First-principles data

* NH3 adsorbed on Rh(111) precovered with 1.9 (MeCp) per nm², 1.57 nm² cell: rev-vdW-DF2 adsorbate net charge from Bader charge analysis 0.15 e, Δφ on adsorption -0.27 eV, maximum harmonic vibrational wavenumber of the adsorbate 3430 cm⁻¹
* SnS2 (P-3m1), 1T polytype, in tension along [2-1-10], other stresses relaxed: r²SCAN+rVV10 true stress in tension at 15% strain 10.2 GPa
* oxidation of the Si-Si bond in the silicon cluster model Si(SiH3)3-SiH3 by aqueous H2O2/HF, 1 mol dm⁻³ preassociated etchant, 3 further water molecules treated explicitly, oxidation in more than one elementary step: r²SCAN-D4/SMD//B3LYP-D4 (remark: this method missed its lab check) free energy of the pre-reaction complex with respect to the isolated reactants at 25 °C 29.0 kJ/mol, ΔG‡(TS1) relative to separated reactants (Si–F formation + 2 H transfers, 25 °C) 74.4 kJ/mol, G_rel of the first intermediate (uncleaved bond) at 25 °C, referenced to the free reactants 72.8 kJ/mol, free energy of the Si–Si cleavage transition state TS2 at 25 °C relative to the reactants at infinite separation 86.6 kJ/mol, G_IM2 − ΣG(isolated reactants) at 25 °C (bond-cleaved intermediate with the vacated site unoccupied) 75.6 kJ/mol, Gibbs energy of the third transition state relative to the separated reactants (Si-O forms, O-O breaks and H transfer, 25 °C) 89.5 kJ/mol
* HfF4 surface with (-111) orientation, reaction Hf(CH3)* + F* + CH4(g) → Hf(CH3)2* + HF(g) at a top Hf atom (originally bonded to 6 F), periodic surface cell, 1.78 nm² in area: ωB97M-V//r²SCAN+rVV10 (remark: not checked against measurements) reaction energy of the ligand's uptake 2.39 eV
* interstitial Ru inside the layer in free-standing monolayer 2H-MoS2: r²SCAN+rVV10 (remark: the same atoms are lower as another defect; such values missed their lab check) (+1/0) charge transition level above the VBM 0.26 eV, (+1/0) charge transition level below the CBM 1.51 eV, (+1/0) charge transition level relative to the vacuum level -5.90 eV, (0/-1) charge transition level above the VBM 2.35 eV, (0/-1) charge transition level below the CBM -0.58 eV, (0/-1) charge transition level relative to the vacuum level -3.81 eV
* the aqueous cleavage of the Si-H bond of Si(OSiH3)(SiH3)2-H (a cluster model of silicon's native oxide) by HF with H3O⁺, 3 further explicit waters, etchant at 1 mol/L, its parts already together, associative path: LC-ωPBE-D3(BJ)/SMD//B3LYP-D4 (remark: this method missed its lab check; the change with temperature is unreliable) per-bond log10 TST rate (rate in s⁻¹) for 1 M preassociated etchant at T = 80 °C -2.0
* interstitial H near the interface of pseudomorphic Ge on Si(001), 5.8 Å into the Ge from interface 1, bonded to 2 Ge at charge +1, bonded to 1 Ge at charge -1: TASK (remark: one site in one model; one charge is only metastable; a charge may be bound only by the small cell; the same calculation in HSE06 missed its lab check) energy of the 0/-1 charge transition level above the valence-band maximum of germanium -0.26 eV
* HfO2:La (Pca2₁, 6.25% cation-site substitution, 1.56% of O sites vacant for charge balance), (111) film, 0% biaxial strain, Hf30La2O63 SQS cell, homogeneous polarization switching with polar and spacer layers interchanged: DFT-LDA (remark: the same calculation in r2SCAN+rVV10 missed its lab check; another path to the same state is lower; real films switch at far lower fields) intrinsic switching field from the maximum slope of the energy path, forward 13.7 MV/cm, backward intrinsic coercive field (maximum-slope estimate from the switching path) 6.9 MV/cm
* hydroxylated anatase TiO2(001), with 4.7 terminal OH per nm², reaction O-H* + TiCp2Me2 → O-Ti(C5H5)2Me* + CH4 (first ligand exchange), 1.28 nm² cell: r²SCAN+rVV10 (remark: not checked against measurements) ΔE_ads before reaction (negative if bound) -0.77 eV, reaction energy after desorption of the gaseous product, relative to the separated reactants -2.39 eV, product-complex energy relative to the separated reactants (products adsorbed, not yet desorbed) -2.59 eV, desorption energy of the gaseous product 0.20 eV
* bare Cu2O(111), C atom (in C3H9Si; bonded to 3 H and Si, and to Cu of the surface) of reacted SiMe3Cl (split into C3H9Si (on Cu and O) and Cl (on Cu)), coverage 0.81 per nm²: r²SCAN+rVV10 (remark: another termination may be more stable; the surface is metastable, as it has a lower form; includes a rearrangement of the slab; other products may be lower) shortest C–H bond length 1.09 Å, longest C-H bond distance 1.11 Å, internuclear distance of the carbon-silicon bond 1.88 Å, C–Cu bond length to the surface 2.31 Å, perpendicular height above the outermost heavy atom of the adsorbate-free substrate 1.5 Å
* surface reaction ZrF2* + H* → ZrF* + HF* on D0₂₃-structured ZrAl3(110) terminated by Al: r²SCAN+rVV10//rev-vdW-DF2 (remark: the same calculation in rev-vdW-DF2 missed its lab check; the saddle is only one stage's, and another may be higher; DFT didn't follow the whole path) barrier height from the separately adsorbed reactants 2.43 eV
* α-cristobalite SiO2(101) with 4.9 single silanols per nm², reaction O-AlMeCl* + H → O-AlMe* + HCl (ligand's removal by a hydrogen atom; following O-H* + AlMe2Cl → O-AlMeCl* + CH4; the grafted Al is bonded to one O and one OH of the surface), 1.63 nm² cell: rev-vdW-DF2//r²SCAN+rVV10 (remark: not checked against measurements) ΔE from infinitely separated reactants to infinitely separated products 0.79 eV, reaction energy ΔE from non-interacting reactants to adsorbed products, desorption not included 0.51 eV, desorption energy of the gas-phase product 0.28 eV
* InGaZnO4 with an amorphous structure, reaction Zn-O + H2S → Zn-SH + H-O of one molecule with one Zn-O bond, at one 2 Å bond picked for a low transition state, with the attacked Zn bonded to 4 O, and the leaving O to 1 Ga, 2 Zn and 1 In at angles of 111°, 120° and 122° to the bond: r²SCAN+rVV10 (remark: this method missed its lab check on reaction energies; a learned potential made the glass; other bonds change too; the search is unsure in glasses with a metal; the molecule falls apart with next to no barrier) reaction energy relative to the gas-phase molecule and the pristine glass (negative = exothermic) 0.25 eV
* short-circuited ZrN(111)/Ga0.67Sc0.33N(0001)/ZrN(111) capacitor with a wurtzite film and N-terminated electrodes, 8 cation layers, cation-ordered alloy with the minority species in zigzag chains, rocksalt-structured ZrN strained into lattice match with the film, sharp-interface monodomain model, layers indexed from the interface at the tail of P: r²SCAN+rVV10 (remark: not checked against measurements; an electrode reconstructed) polar cation–anion offset (out of plane, cation plane no. 1) 0.52 Å, polar cation–anion offset (out of plane, cation plane no. 2) 0.52 Å, polar cation–anion offset (out of plane, cation plane no. 3) 0.54 Å, polar cation–anion offset (out of plane, cation plane no. 4) 0.55 Å, polar cation–anion offset (out of plane, cation plane no. 5) 0.55 Å, polar cation–anion offset (out of plane, cation plane no. 6) 0.54 Å
* sinoite (disilicon dinitride oxide), point defect Fe_Si, spin-polarized, total moment 3 μB at charge state +1 and 4 μB at charge state 0: DD-r²SCAN (remark: the spin is unsure) mass-weighted atomic displacement between the relaxed +1 and 0 charge states 1.19 amu^½ Å, maximum displacement of any atom between the q = +1 and q = 0 geometries 0.11 Å
* aqueous cleavage of the Si-C bond of Si(OH)-CH2 at a corner of the cage Si4(CH2)6, whose other corners bear H (a cluster model of SiC) by acid hydrolysis with H3O⁺, dissociative route in 1 M etchant with 3 extra explicit solvent waters: LC-ωPBE-D3(BJ)/SMD//B3LYP-D4 (remark: this method missed its lab check; no saddle was found, so a constrained structure stands in for it; probably too high, as the hydronium must stay beside the bond) ΔG of TS2 vs. separated reactants (Si–O formation, 25 °C) 87.2 kJ/mol